Formula; Symmetry; System; Functional; Remark; Result
TiNbSi₄; Pmma; -1.5% biaxial strain in the (001) plane; PET-OMat-S (machine-learned potential); -; "energy relative to the unstrained cell 6.812 meV/atom; mean in-plane stress, positive in tension -5.040 GPa"
ordered ZnS₀.₈₇₅Te₀.₁₂₅; P3m1; -1.2% uniaxial strain along [11-20]; MACE-MPA-0 (machine-learned potential); -; "energy relative to the unstrained cell 0.711 meV/atom; uniaxial stress, positive in tension -0.905 GPa"
NbZr₂O₆; P-3m1; +0.5% biaxial strain in the (11-20) plane; PET-OMat-S (machine-learned potential); -; "energy relative to the unstrained cell 0.630 meV/atom; mean in-plane stress, positive in tension 1.855 GPa"
W₃NbS₈; P-6m2; +1.5% biaxial strain in the (0001) plane; PBE+D3(BJ); -; "energy relative to the unstrained cell 6.596 meV/atom; mean in-plane stress, positive in tension 4.066 GPa"
ZrNb₂CN₂; I4/mmm; +1.5% biaxial strain in the (110) plane; MACE-MPA-0 (machine-learned potential); -; "energy relative to the unstrained cell 9.291 meV/atom; mean in-plane stress, positive in tension 8.141 GPa"
ordered CdS₀.₂₅Se₀.₂₅Te₀.₅; P3m1; +1.5% biaxial strain in the (0001) plane; MACE-MPA-0 (machine-learned potential); -; "energy relative to the unstrained cell 3.063 meV/atom; mean in-plane stress, positive in tension 0.985 GPa"
3C-SiC; F-43m; -2% biaxial strain in the (111) plane; PBEsol; -; "energy relative to the unstrained cell 16.10 meV/atom; mean in-plane stress, positive in tension -12.86 GPa"
HfZrSiGeO8; I-4m2; +3.6% biaxial strain in the (001) plane; PET-MAD-S 1.6 (machine-learned potential); -; "energy relative to the unstrained cell 31.43 meV/atom; mean in-plane stress, positive in tension 11.35 GPa"
LiCa3MgB3N6; R-3m; +2.4% biaxial strain in the (0001) plane; SevenNet-l3i5+D3(BJ) (machine-learned potential); -; "energy relative to the unstrained cell 7.560 meV/atom; mean in-plane stress, positive in tension 4.122 GPa"
Y6ScInN8; R-3m; -3% biaxial strain in the (10-10) plane; PET-OMat-S (machine-learned potential); -; "energy relative to the unstrained cell 29.11 meV/atom; mean in-plane stress, positive in tension -11.59 GPa"
TiTaMo₆; P4/mmm; +3% uniaxial strain along [100], other dimensions held; SevenNet-l3i5 (machine-learned potential); -; "energy relative to the unstrained cell 11.96 meV/atom; uniaxial stress, positive in tension 7.682 GPa"
Co3Ag2Cu; P3m1; +1.6% biaxial strain in the (0001) plane; EAM (force field); -; "energy relative to the unstrained cell 4.932 meV/atom; mean in-plane stress, positive in tension 3.552 GPa"
V₆PtPd; P4/mmm; +0.5% biaxial strain in the (001) plane; MACE-MPA-0 (machine-learned potential); -; "energy relative to the unstrained cell 0.307 meV/atom; mean in-plane stress, positive in tension 0.712 GPa"
ordered Hf₀.₅Zr₀.₅S₂; -; two-dimensional crystal, -3% biaxial strain in its plane; PBE; -; "energy relative to the unstrained cell 22.51 meV/atom; mean in-plane stress, positive in tension -3.159 N/m"
ordered AlP₀.₅As₀.₅; R3m; +1% biaxial strain in the (0001) plane; MACE-MPA-0 (machine-learned potential); -; "energy relative to the unstrained cell 2.416 meV/atom; mean in-plane stress, positive in tension 1.746 GPa"
Pb7SeTe6; C2/m; +1.6% biaxial strain in the (001) plane; PET-OMat-S (machine-learned potential); -; "energy relative to the unstrained cell 2.969 meV/atom; mean in-plane stress, positive in tension 0.863 GPa"
WMoS2Te2; -; sheet, +4% biaxial strain in its plane; PBE; -; "energy relative to the unstrained cell 40.42 meV/atom; mean in-plane stress, positive in tension 4.564 N/m"
NiCr₂O₄; Fd-3m; -2.25% uniaxial strain along [001], other dimensions held; MACE-MPA-0 (machine-learned potential); -; "energy relative to the unstrained cell 4.999 meV/atom; uniaxial stress, positive in tension -6.632 GPa"
yellow InI₃; -; +3% biaxial strain in the (001) plane, other dimensions held; PET-MAD-S 1.6+D3(BJ) (machine-learned potential); -; "energy relative to the unstrained cell 4.139 meV/atom; mean in-plane stress, positive in tension 0.459 GPa"
VW; Cmmm; -1% biaxial strain in the (001) plane; r2SCAN; doubtful: it includes the strain energy of another functional's geometry; energy relative to the unstrained cell 8.308 meV/atom
ScPb₂SbO₆; P4/mmm; +1.2% biaxial strain in the (100) plane; MACE-MPA-0 (machine-learned potential); -; "energy relative to the unstrained cell 3.201 meV/atom; mean in-plane stress, positive in tension 3.028 GPa"
cuprite Cu₂O; -; +2.4% biaxial strain in the (111) plane, other dimensions held; optB88-vdW; -; "energy relative to the unstrained cell 10.01 meV/atom; mean in-plane stress, positive in tension 4.643 GPa"
CuPt-ordered InGaSb2; R3m; +2% uniaxial strain along [11-20]; PET-OMat-S (machine-learned potential); -; "energy relative to the unstrained cell 2.160 meV/atom; uniaxial stress, positive in tension 1.035 GPa"
ordered NaCl₀.₈Br₀.₂; R-3m; +2.4% biaxial strain in the (11-20) plane, other dimensions held; PBEsol; -; "energy relative to the unstrained cell 4.453 meV/atom; mean in-plane stress, positive in tension 1.239 GPa"
sulvanite Cu3NbS4; P-43m; +2% uniaxial strain along [001]; r2SCAN; -; "energy relative to the unstrained cell 2.197 meV/atom; uniaxial stress, positive in tension 1.849 GPa"
InAlO3; P63/mmc; +2% biaxial strain in the (10-10) plane, other dimensions held; r2SCAN; -; "energy relative to the unstrained cell 12.19 meV/atom; mean in-plane stress, positive in tension 8.605 GPa"
Mg₂ZnO₃; I4/mmm; -0.75% biaxial strain in the (001) plane; rigid-ion Morse (force field); -; "energy relative to the unstrained cell 1.130 meV/atom; mean in-plane stress, positive in tension -2.624 GPa"
t-ZrO₂; -; +3% biaxial strain in the (110) plane, other dimensions held; PBE; -; "energy relative to the unstrained cell 21.69 meV/atom; mean in-plane stress, positive in tension 9.641 GPa"
rock-salt LiCl; Fm-3m; +1% biaxial strain in the (001) plane; PBE+D4; -; "energy relative to the unstrained cell 0.671 meV/atom; mean in-plane stress, positive in tension 0.634 GPa"
laffittite (AgHgAsS₃); -; +1.6% biaxial strain in the (010) plane, other dimensions held; PBE; -; "energy relative to the unstrained cell 2.213 meV/atom; mean in-plane stress, positive in tension 0.994 GPa"
thortveitite (Sc2Si2O7); C2/m; -1% biaxial strain in the (001) plane; rigid-ion Morse (force field); -; "energy relative to the unstrained cell 1.772 meV/atom; mean in-plane stress, positive in tension -2.467 GPa"
Zr₆CN₃; R3; +0.75% uniaxial strain along [0001]; PET-MAD-S 1.6 (machine-learned potential); -; "energy relative to the unstrained cell 0.667 meV/atom; uniaxial stress, positive in tension 1.999 GPa"